Within r2SCAN meta-GGA, AgPdPt2O6 [Cmmm, no. 65] is found to have a density of electronic states at εF of 0.25 per eV per atom.

ScCr2Te4 [C2/m, no. 12] was studied in r2SCAN+rVV10, where its C46 equals 2.1 GPa.

NiZn3 [Pm-3m, no. 221] was studied in r2SCAN meta-GGA, where its electron occupation of the 3d subshell per nickel atom equals 9.1, its mean energy of the filled nickel 3d states measured from the Fermi level equals -1.84 eV, its electron occupation of the 3d subshell per zinc atom equals 10 and its mean energy of the filled zinc 3d states measured from the Fermi level equals -7.85 eV.

FeNi5 [C2/m, no. 12] was studied in r2SCAN meta-GGA, where its density of electronic states at εF equals 0.87 per eV per atom.

Within r2SCAN+rVV10, Tl3NpSn2Se6 [C2/m, no. 12] is found to have a volume of 28.9 A^3/atom.

RbMnAs [P4/nmm] was studied in GW (G₀W₀@r2SCAN), where its theoretical direct band gap equals 1.42 eV, its theoretical band gap in the presence of spin-orbit coupling equals 1.37 eV, its renormalisation factor Z at the valence-band maximum equals 0.73 and its QP weight at the CBM equals 0.77.

Sr2ScSbO6 [I4/m, no. 87] was studied in r2SCAN meta-GGA, where its electron occupation of the 2p subshell per oxygen atom equals 5.2 and its DOS-weighted average of E − E_VBM over occupied O 2p states equals -1.84 eV.

Ag2CuMnO4 [P2/m, no. 10] was studied in r2SCAN+U, where its conduction-band effective mass equals 0.59 m_e.